PdNiAuAg [Cm] / r2SCAN+rVV10 (remark: doubtful) / electronic density of states near the Fermi level (within about 0.4 eV) 0.652 states/eV per atom / electron spin polarization in an energy window around E_F -53.61 %
1T-PtSe2 [P-3m1], sheet, 2 layers / PBE+D3(BJ) / IP 4.80 eV
yttrium orthoaluminate [R32, rhombohedral] / HSE06@PBE / theoretical largest energy gap near the Fermi level 5.986 eV / theoretical electronic gap between occupied and empty levels 5.986 eV
Al₄TaNb₃O₁₆ [Immm, orthorhombic], neutral point defect V_Al (site 1 of 2), 24-atom cell / r2SCAN / net spin magnetic moment per cell 2.999 Bohr magnetons / maximum local spin moment 0.433 Bohr magnetons
InP, (110) film, about 10 Å thick / HSE06@PBE / theoretical band gap 1.68 eV
trigonal Te [P3221], (0001) surface, 15.9 Å film / PBE / WF 4.47 eV; vs measured: Te (P3121): work function = 4.73 eV (thermal work function)
ordered Sn₀.₁₂₅Si₀.₃₇₅Ge₀.₅ [P4̄3m, cubic], neutral point defect V_Sn, 32-atom cell, from the pure elements / MS2 (remark: doubtful: it includes the strain energy of another functional's geometry) / E_f 2.97 eV
Mg₃SSeTe (112̄0) [P3m1, trigonal], 10.6 Å film / r2SCAN / IP 5.82 eV